Within r²SCAN+rVV10, ordered PbZr0.5Ti0.5O3 (space group I4/m) is found to have a V/N of 13.0 Å³ per atom.
Sn6O (space group P-31c) was studied in DFT (r2SCAN) (remark: doubtful: it includes the strain energy of another functional's geometry), where its E_form equals -0.02 eV/atom.